Formula & System & Theory & Remark & Transition-state energy relative to that on the clean surface, both referenced to the gas phase [eV] \\
\hline
reaction Ru(chd)(CO)3* → Ru(cyclo[CH2CHCHCHCHCH])(CO)3* + H* on Al-terminated RuAl(100) precovered with 14.9 Al per nm² & 1.61 nm² cell, chd: 1,3-cyclohexadiene & RPBE//rev-vdW-DF2 & the layer is metastable; it binds differently on the clean surface & 1.34 \\